DFT (r2SCAN) gives an In atom (neighbours O at 2.07, 2.09, 2.16, 2.23, 2.37 and 2.55 Å; nearest metal Ga at 3.20 Å; 3.06 Å from the defect) at interstitial H (charge +1; as a hydroxyl; nearest metals In at 2.5 Å, In at 2.5 Å, In at 2.8 Å, In at 3.0 Å and In at 3.1 Å) in amorphous In-Ga-O with In:Ga = 2:1 (remark: such values missed their lab check, which had only other elements; a learned potential made the glass; the sign means little, as η is near 1) a ¹¹⁵In quadrupole coupling C_Q (eQV_zz/h) of 299 MHz and a η_Q of 0.90.